Simulation summary

According to PBEsol+D3(BJ), the (11-20) surface of SnSi2CGe2 (P3m1) (3.8 Å film) has a CBM depth below vacuum of 4.31 eV.

According to GGA-PBEsol, MnNbC2 (P63/mmc) (remark: without LO-TO splitting) has a highest optical phonon frequency at Γ of 656 1/cm.

According to PBE+D3(BJ), a 2D form of VPt₂Se₆ (No. 12) (1 layer) (remark: doubtful: the cell's symmetry or starting geometry may have kept it from a lower structure) has a mean nearest-neighbour distance of 2.514 angstrom and a vertical height h between the lowest and highest atoms of 2.956 angstrom.

At the GGA-PBE level, a 2D form of CdI2-type hafnium disulphide (3 layers) shows an orientationally averaged effective hole mass (harmonic average) of 0.266 m₀.

At the HSE level, a substitutional indium impurity at the titanium site (In_{Ti}) (site 1 of 2) in ordered Hf₀.₂₅Ti₀.₇₅O₂ (No. 21) (1 in 9) shows a computed maximum bandgap in the neighbourhood of the Fermi energy of 2.323 eV, a computed E_gap (HOMO-LUMO) of 1.525 eV, a net μ_spin per cell of 1 μB and a highest spin moment of any atom of 0.659 μB.

At the GGA-PBEsol level, a neutral N vacancy in wurtzite AlN (P63mc) (36-atom cell, Al-rich) shows a formation energy E_f of 3.09 eV.

According to PBE+D4, BAlN₂(112̄0) (No. 156) (7.1 Å film) has a computed VBM–CBM gap of 2.45 eV.

According to r²SCAN, the (001) surface of Ru (Fm-3m) (7.5 Å film) has a computed VBM–CBM gap of 0.00 eV. Experimentally, bulk Ru (phase not stated) has a band gap of 0 eV (a metal, no gap).

At the DFT-LDA level, ordered Hf₀.₅Zr₀.₅Cl₄ (No. 3) (remark: doubtful) shows an orientationally averaged effective hole mass (harmonic average) of 1.380 m₀.

At the RPBE level, BPC₂ (No. 17) shows a computed minimum vertical band gap of 0.725 eV.

At the GGA-PBEsol level, Cs₂PbGeIBr₅ (No. 107) shows an ω_max(Γ) of the simulation cell of 159.9 1/cm.

At the GGA-PBE level, monoclinic hafnium dioxide(001) (No. 14) (7.9 Å film) shows a VBM depth below vacuum of 7.18 eV.

According to PET-MAD-S 1.6 (machine-learned potential), NaLi₃AgCl₃Br₂ (No. 44) (remark: doubtful: the cell and its end members may not have kept one structure) has an enthalpy of mixing ΔH_mix from the Immm end members Na₄AgCl₃Br₂ and Li₄AgCl₃Br₂ of 12.81 meV/atom.

According to revPBE, YScN₂(110) (No. 123) (14.2 Å film) (remark: doubtful: it includes the strain energy of another functional's geometry) has a surface energy per unit area of 0.76 J/m2.

At the GGA-PBEsol level, Th2SbN2 (I4/mmm) (under -2% of biaxial strain in the (001) plane) shows a near-Fermi-level density of states (DOS, window half-width ≈ 0.4 eV) of 0.242 states/eV per atom.

According to RPBE, zincblende Si₀.₅Ge₀.₅(110) (11.9 Å film, hydrogen-capped) has a CBM depth below vacuum of 3.38 eV.

At the GGA-PBEsol level, Mn substituting for Mo in W2MoSi6 (C222) (1 in 4) shows a substitution energy E_sub of 0.98 eV.

According to GGA-PBEsol, a neutral cadmium-on-tellurium antisite defect (Cd_{Te}) (next to 1 Cd and 3 Mg) in ordered Mg₀.₅Cd₀.₅Te (No. 160) (under -2% of biaxial strain in the (0001) plane ({111} on the underlying cubic axes), 28-atom cell) has a mean outward relaxation of the nearest neighbours around the defect of -0.040 angstrom and a maximum host-atom displacement of 0.406 angstrom.

At the PET-OMAD-S (machine-learned potential) level, HfTi3N2 (Amm2) shows an atomic volume of 12.8 Å³/atom.

At the GGA-PBEsol level, a 2D form of H₂Al₂SO₃ (remark: doubtful) shows a CBM depth below vacuum of 1.24 eV.

According to MACE-MPA-0 (machine-learned potential), ordered Mg₀.₇₅Zn₀.₂₅O (No. 139) has a formation enthalpy of -2.49 eV per atom.

According to GGA-PBEsol, a neutral Al interstitial in GaAlN2 (Cm) (36-atom cell) has a computed maximum bandgap in the neighbourhood of the Fermi energy of 1.224 eV and a computed E_gap (HOMO-LUMO) of 0.161 eV.

According to HSE06@PBE, ordered Ga₀.₅Al₀.₅As(010) (No. 8) (4.0 Å film) has a computed VBM–CBM gap of 2.37 eV.

According to PBE+D3(BJ), a 2D form of cadmium(II) chloride (CdCl₂) (No. 166) (2 layers) has a cleavage energy of 0.20 J/m2.